crystal	method	random phase approximation (RPA) relative energy of the sphalerite-type structure [meV atom⁻¹]
rocksalt lead polonide	the RPA on a second structure type (on r2SCAN's orbitals)	315